Computed values

| formula | space group | case | functional | remark | result |
|---|---|---|---|---|---|
| monoclinic HfO₂ | - | Sn–Y defect pair (SnHf–YHf) | HSE | the host may rearrange around Y_Hf(+1) | pair binding energy for Fermi level at the host's own trapped hole's level (energy released on pairing) 0.18 eV |
| zinc-blende CdTe | F-43m, No. 216 | vacancy–H defect pair (V_Cd–Hᵢ) | HSE | - | pair binding energy for V_Cd× + Hᵢ• ⇌ (V_Cd-Hᵢ)• (energy released on pairing) 0.80 eV; pair binding energy for V_Cd′′ + Hᵢ• ⇌ (V_Cd-Hᵢ)′ (energy released on pairing) 1.31 eV |
| 4H-SiC | P63mc | B on C's site next to interstitial C | HSE | B_C–C_i(+3) has rearranged away from the named sites | pair binding energy for Fermi level at the valence band maximum (energy released on pairing) 5.29 eV |
| diamond-cubic Ge | Fd-3m, No. 227 | B–N defect pair (BGe–NGe) | r²SCAN | - | pair binding energy for B_Ge′ + N_Ge• ⇌ (B_Ge-N_Ge)× (energy released on pairing) 0.10 eV; pair binding energy for B_Ge′ + N_Ge× ⇌ (B_Ge-N_Ge)′ (energy released on pairing) -0.18 eV |
| alpha-quartz SiO₂ | P3₂21, No. 154 | Hf–vacancy defect pair (HfSi–VSi) | HSE | Hf_Si–v_Si can rearrange into a lower defect | pair binding energy for Hf_Si× + V_Si× ⇌ (Hf_Si-V_Si)× (energy released on pairing) 2.41 eV |
| ZnGaInO₄ | P2/m, No. 10 | N–vacancy defect pair (NO–VIn), alloy with ordered site occupancy | PBE0 | N_O–v_In(+4) may not be converged; N_O(+4) may not be converged; the host may rearrange around v_In(0) | pair binding energy for N_O•••• + V_In× ⇌ (N_O-V_In)•••• (energy released on pairing) 5.45 eV |
| monoclinic ZrO₂ | - | Ge–F defect pair (Ge_Zr–Fᵢ) | HSE | Ge_Zr–F_i can rearrange into a lower defect; F_i can rearrange into a lower defect | pair binding energy for Ge_Zr× + Fᵢ′ ⇌ (Ge_Zr-Fᵢ)′ (energy released on pairing) 0.26 eV; pair binding energy for Ge_Zr′′ + Fᵢ′ ⇌ (Ge_Zr-Fᵢ)′′′ (energy released on pairing) -0.02 eV |
| beta-Ga2O3 | C2/m | Al on Ga's site next to Fe on Ga's site | HSE | - | pair binding energy for Fermi level at the host's own trapped hole's level (energy released on pairing) 0.01 eV; pair binding energy for Fermi level in the middle of the gap (energy released on pairing) 0.02 eV; pair binding energy for Fermi level at the conduction band minimum (energy released on pairing) 0.04 eV; pair binding energy for neutral pair from neutral constituents (energy released on pairing) 0.02 eV |
| rhombohedral LaAlO3 | R-3c | vacancy of La next to a vacancy of O | HSE | - | pair binding energy for neutral pair from neutral constituents (energy released on pairing) 7.25 eV |
| alpha-Al₂O₃ | R-3c, No. 167 | La–Zn defect pair (LaAl–ZnAl) | PBE0 | - | pair binding energy for La_Al• + Zn_Al× ⇌ (La_Al-Zn_Al)• (energy released on pairing) 0.69 eV; pair binding energy for La_Al× + Zn_Al× ⇌ (La_Al-Zn_Al)× (energy released on pairing) 0.78 eV; pair binding energy for La_Al× + Zn_Al′ ⇌ (La_Al-Zn_Al)′ (energy released on pairing) 0.11 eV |
| 2H-WS₂ | - | Mo–vacancy defect pair (MoW–VW) | r²SCAN | - | pair binding energy for Mo_W× + V_W× ⇌ (Mo_W-V_W)× (energy released on pairing) -0.09 eV; pair binding energy for Mo_W× + V_W′ ⇌ (Mo_W-V_W)′ (energy released on pairing) -0.02 eV; pair binding energy for Mo_W× + V_W′′ ⇌ (Mo_W-V_W)′′ (energy released on pairing) -0.01 eV |
| ZrHfO₄ | Pc, No. 7 | Ga–Mg defect pair (GaHf–MgHf), alloy with ordered site occupancy | r²SCAN | the host may rearrange around Ga_Hf–Mg_Hf(+1); the host may rearrange around Mg_Hf(+1); a lower state of Mg_Hf(+1) may be missing | pair binding energy for Ga_Hf× + Mg_Hf• ⇌ (Ga_Hf-Mg_Hf)• (energy released on pairing) 0.83 eV |